Q: What does r2SCAN+rVV10 give for the reaction Zn-O + CH3OH → Zn-OCH3 + H-O of one molecule with one Zn-O bond in InGaZnO4 in non-crystalline form (one representative 1.99 Å bond forming angles of 101°, 105° and 132° at O, with 5 O ligands on the attacked Zn and 3 Zn and 1 Ga on the leaving O) (remark: a learned potential made the glass; other bonds change too; a higher saddle may lie on the way)?
A: The zero-point energy (ZPE) contribution to the transition state energy, referenced to the isolated molecule and the empty glass is 0.11 eV.

Task: estimate the r2SCAN+rVV10 result for the reaction Ga-O-H* + Ti(OMe)4 → Ga-O-Ti(OMe)3* + MeOH (next cycle's ligand exchange; following O-H* + GaMe3 → O-GaMe2* + CH4 and then O-GaMe2* + H2O → O-GaMe(OH)* + CH4 and then O-GaMe(OH)* + H2O → O-Ga(OH)2* + CH4; the grafted Ga is bonded to one O and one OH of the surface) on α-cristobalite SiO2(101) slab with 4.9 single Si–OH groups per square nanometer of surface (A_cell = 1.63 nm²) (remark: the reference surface relaxed to a lower form; the starting fragment isn't quite the equation's).
Answer: ZPE contribution to the barrier height measured from the separated reactants 0.04 eV and ZPE correction to the reaction energy from separated reactants to separated products -0.04 eV